DFT results

Task: estimate the rev-vdW-DF2 result for cyclo[CH(SiH)CHCHCHCH] adsorbed on Co/Si-terminated CoSi2(110).
Answer: minimum adsorbate–surface Si–Co distance 2.25 Å, shortest bond from adsorbate Si to surface Si 2.34 Å, minimum adsorbate–surface C–Si distance 1.98 Å, minimum adsorbate–surface C–Co distance 2.10 Å, Si–H bond length in the adsorbate 1.50 Å and Si–C bond length in the adsorbate 1.90 Å

Q: What does RPBE//r2SCAN+rVV10 give for initially clean Ag(111) after adsorption of 13.9 Cl atoms per nm² (0.86 nm² supercell) (remark: a rebuilt layer, which a real surface needn't reach; r2SCAN+rVV10 missed its lab check on level shifts)?
A: The vacuum level relative to the Fermi level is 5.66 eV and the work function change relative to the unmodified surface is 1.40 eV.

Task: estimate the r2SCAN ΔSCF on r2SCAN+rVV10 geometries result for an O atom (bonded to H and C, and to Zr of the surface; donating an H bond to O) of intact adsorbed HCOOH on hydroxylated monoclinic ZrO2(-111) surface (4.5 bridging OH/nm²) (θ = 0.75 nm⁻²) (remark: its lab check passed, but had no case like this; at best metastable, as a reacted form is lower; a bond of the surface opens).
Answer: oxygen 1s ionisation energy referred to the adsorbate-free surface's vacuum level after calibration against a single measured line 537.29 eV, ΔEB(O 1s) relative to the substrate line 2.63 eV, O 1s core-level shift excluding final-state screening, relative to the same line of the substrate 1.17 eV and O 1s XPS shift due to final-state effects, measured from the substrate's own peak 1.46 eV

Task: estimate the r2SCAN result for an O atom (bonded to 1 In and 2 Ga; 3.59 Å from the defect) at interstitial H (charge -1; as a hydroxyl; nearest metals In at 2.4 Å, Zn at 2.5 Å, Ga at 2.6 Å, Zn at 2.9 Å and In at 3.0 Å) in amorphous form of InGaZnO4 (remark: not checked against measurements; a learned potential made the glass; the structure isn't a minimum in HSE06; it may ionize in a larger cell; metals trap two of the electrons, and in HSE06 such forms are almost never as stable as charge +1; without the cell's charged background, about 0.2 eV higher per unit of positive charge; with the core hole its sign may differ).
Answer: initial-state O 1s core-level binding energy shift relative to the O average in the defect-free film 0.23 eV and O 1s binding energy shift without final-state effects, relative to the same atom in the absence of the defect 0.13 eV

Task: estimate the harmonic transition-state theory on RPBE//rev-vdW-DF2 result for the MoSi2(112) surface reaction MoF6* → MoF5* + F* (tetragonal structure, Si-terminated slab, 16.9 at./nm² of preadsorbed Si) (supercell area of 1.24 nm²) (remark: the layer has a lower arrangement that the search missed; the surface itself rearranges; counts from the reactant's rearranged layer; only an estimate, as no saddle converged; further bonds break past the saddle).
Answer: reactive sticking coefficient at 300 °C (log10) 0.0

Task: estimate the r2SCAN+rVV10 result for tetrakis(dimethylamido)hafnium adsorbed on a full inhibitor layer of trimethoxy(propyl)silane (bound by Si(nPr)(OMe)3 + H* → SiC5H13O2* + CH4O; 2.0 per nm²) on a-WO3 with 4.1 OH/nm² (W native oxide model) (surface cell area 1.46 nm²) (remark: its electronic state is in doubt; may be too low, as electrons probably enter the slab's coarsely sampled conduction band; one patch of a glass that a learned potential made; the adsorbed precursor has a lower state, perhaps behind a barrier).
Answer: d_min(Hf_molecule–O_inhibitor) 2.47 Å, height of the precursor Hf atom above the topmost heavy atom of the undisturbed layer 0.0 Å and Bader net charge of the adsorbate 0.25 e

Q: What does ωB97M-V//ωB97X-D3(BJ) give for gaseous BiMe (name: methylbismuth)?
A: The Bi(6p) character of the attached electron's orbital at the anion's equilibrium geometry is 97 % and the r_rms of the extra electron's orbital in the relaxed anion is 2.1 Å.

Task: estimate the RPBE on r2SCAN geometries result for Zr on Al's site in TiAl3 in I4/mmm (the lowest of the inequivalent sites) (remark: not checked against measurements).
Answer: heat of solution of zirconium (references: bulk Zr and bulk Al) 0.46 eV

Q: What does LAK on r2SCAN+rVV10 geometries give for Nb-doped 2H-WSe2 (P63/mmc) with 4.17% of W sites substituted (6.7×10²⁰ cm⁻³) (layered bulk, periodic dopants (q = 0), undoped r2SCAN+rVV10 cell, w/o SOC) (remark: the same calculation in HSE06 missed its lab check)?
A: The calculated hole-induced band gap change in the pristine host (jellium model, equal carrier density) is 0.001 eV.

Q: What does CCSD(T)//ωB97X-D3(BJ) give for the insertion reaction CuCl + SiCl2 → Cu(SiCl3) in the gas phase (remark: the same calculation in ωB97M-V missed its lab check on transition metals' reaction enthalpies)?
A: The enthalpy of reaction at 298 K is -178.4 kJ/mol.

Task: estimate the r2SCAN result for cubic Li2CdSn in Fm-3m (r2SCAN-relaxed structure) (remark: the lattice has imaginary phonons at 295 K in one or more functionals).
Answer: average Fermi velocity 10.8 ×10⁵ m/s

Q: What does HSE06 give for Ca replacing Sn (CaSn) in rutile tin(IV) oxide (remark: the carriers may be the host's own; a charge may not be stable)?
A: The most positive stable charge state is 1 e.

Q: What does optB88-vdW//rev-vdW-DF2 give for the dissociation of adsorbed MoO2Cl into adsorbed MoOCl and O on Mo(111) (remark: the same calculation in rev-vdW-DF2 missed its lab check)?
A: The activation barrier relative to the adsorbed reactant is 0.89 eV.

Task: estimate the DD-PBE0 on HSE06 geometries result for a pair made of La replacing Hf and the O vacancy (LaHf–VO) in monoclinic hafnium(IV) oxide (charge 0, spin 1/2, on the O site with 3 Hf at a mean 2.08 Å, about C1 symmetry, nucleus: O with 3 Hf at 2.08 to 2.13 Å and 1 La at 3.13 Å, 2.13 Å from the atom with the most spin).
Answer: ¹⁷O A_iso -7.93 MHz, anisotropic part b of the ¹⁷O hyperfine interaction (A∥ = a_iso + 2b) -2.17 MHz, quadrupolar coupling constant χ of oxygen-17 -1.14 MHz and spin density integrated over the atom's Voronoi cell 0.036 electrons

Q: What does ωB97M-V/SMD//B3LYP-D4 with 12 explicit outer waters give for aqueous [Sr(C6H4O2)(H2O)6] (dodecahedral, singlet, ligand bound by 2 phenolic O; ligand, in any protonation state: catecholate)?
A: The sum of IAO charges on the outer-shell water molecules is -0.08 e.

Q: What does ωB97M-V//ωB97X-D3(BJ) give for the gas-phase ion-pair formation e⁻ + BaMe2 → BaMe⁺ + CH3⁻ + e⁻ (remark: not checked against measurements)?
A: The reaction threshold energy from thermochemistry at 0 K is 6.64 eV.

Task: estimate the optB88-vdW//rev-vdW-DF2 result for CH3NCCH2 adsorbed on the (111) facet of NiSi2 with Si as the terminating layer (remark: the same calculation in rev-vdW-DF2 missed its lab check on binding energies).
Answer: free energy of adsorption with harmonic vibrational contributions at 200 °C and 10 Pa -0.64 eV, free energy of adsorption with harmonic vibrational contributions at 300 °C and 10 Pa -0.35 eV and free energy of adsorption with harmonic vibrational contributions at 400 °C and 10 Pa -0.05 eV

Q: What does r2SCAN+rVV10//rev-vdW-DF2 give for the reaction Al(CH3CH(CH3)O)(C2H5)2* → Al(CH3CH(CH3)O)(C2H5)* + C2H5* on Al-terminated γ-TiAl(110) (remark: this method puts whole depositions too far uphill; the slab's lower magnetic state isn't used)?
A: The ΔE of reaction with adsorbates at infinite separation is 0.04 eV.

Q: What does r2SCAN+rVV10 on r2SCAN geometries give for an extra Ru atom in hydrogenated amorphous silicon carbonitride (SiCN:H) with 21% H (charge -1, Fermi level at mid-gap, mean over cells' lowest sites) (remark: not checked against measurements; the glass is a bond-switching model; the guest binds to a flaw of the glass in some cells; the glass settled further in some cells)?
A: The dissolution energy relative to bulk Ru is 0.19 eV and the solution energy (atomic Ru reference) is -6.48 eV.

Q: What does r2SCAN+rVV10 give for the reaction SiMe3(NMe2) → SiMe3* + NMe2* (SiMe3(NMe2) = (dimethylamino)trimethylsilane) on bare Co(0001) (0.84 nm² cell) (remark: not checked against measurements)?
A: The ΔEr for forming the adsorbed products from the non-interacting reactants is -1.26 eV.

Q: What does HSE06 give for Al on Si's site next to interstitial C in diamond cubic Si in Fd-3m (charge 0, spin 1/2, about C2v symmetry, nucleus: Si with 3 Si at 2.33 to 2.34 Å and 1 Al at 2.35 Å, 3.51 Å from the atom with the most spin, mean of 2 alike) (remark: the isotropic part lacks core polarization)?
A: The ²⁹Si A-tensor principal component of least magnitude is -32.2 MHz, the ²⁹Si A-tensor principal component of second-largest magnitude is -32.7 MHz and the largest-magnitude principal value of the ²⁹Si hyperfine tensor is -47.6 MHz.

Q: What does CCSD(T)//ωB97X-D3(BJ) give for dissociative electron attachment to gas-phase CFI yielding CF⁻ + I (remark: not checked against measurements)?
A: The reaction threshold energy from thermochemistry at 0 K is 1.48 eV.

Task: estimate the transition-state theory on r2SCAN+rVV10 result for the reaction [C6H5S]* + HfCl4 → Cl* + [C6H5S]HfCl3 at a full inhibitor layer of benzenethiol (bound by PhSH → C6H5S* + ½ H2; 5.4 per nm²) on bare copper(111) (1.48 nm² supercell, gas pressure 10 Pa) (remark: not checked against measurements; a higher saddle may lie on the way; an inhibitor lifts off the surface, over an unknown barrier; from a constrained structure, not a true saddle; with estimated vibrations).
Answer: log10 of the net rate per site in s⁻¹ at 150 °C, ignoring competing reactions -11.9, log10 of the net rate per site in s⁻¹ at 250 °C, ignoring competing reactions -9.6 and log10 of the net rate per site in s⁻¹ at 350 °C, ignoring competing reactions -8.0

Task: estimate the B2GP-PLYP-D3(BJ)//ωB97X-D3(BJ) result for the gas-phase dissociative ionization e⁻ + LaMe2(OH) → LaMe2⁺ + OH + 2 e⁻ (remark: not checked against measurements).
Answer: reaction threshold energy from thermochemistry at 0 K 10.49 eV